Formula	Space group	Functional	Magnetic moment [μB/atom]
Ti<sub>2</sub>Mg<sub>2</sub>XeF<sub>14</sub>	#2	r2SCAN meta-GGA	0.00